Simulation summary

O vacancy near the a-Al₂O₃/ZnO(11-20) interface, distance from interface 2 into ZnO = 3.9 Å, 4 bonds to Zn
functional: HSE
remark: one site in one model; a metastable level; this method missed its lab check
transition level above valence band of amorphous Al2O3 (+1/0): 2.00 eV
transition level below conduction band of amorphous Al2O3 (+1/0): 3.43 eV

near-interface oxygen vacancy in a-Al₂O₃/a-SiO₂, d_int = 0.5 Å (in a-SiO₂, from interface #1)
functional: HISS
remark: one site in one model; one charge is only metastable; the defect moves or rebonds away from this site; the same calculation in HSE06 missed its lab check
transition level above valence band of amorphous Al2O3 (0/-1): 7.20 eV

N substituting for O near the a-Al₂O₃/a-InGa₃Zn₂O₈ interface, site in the amorphous InGa₃Zn₂O₈ film, 1.1 Å off interface 1, bonds to 2 gallium and 1 indium
functional: HSE
remark: one site in one model; a metastable level; the glass itself may hold the carrier; includes a wider rearrangement of the stack; not converged with the cell's size; this method missed its lab check
transition level above valence band of amorphous Al2O3 (+1/0): 2.17 eV
transition level below conduction band of amorphous Al2O3 (+1/0): 3.27 eV